[PET-OMat-S (machine-learned potential)] Mn2FeTe3 (space group R-3c), +3% biaxial strain in the (0001) plane: V/N = 22.6 Å3/atom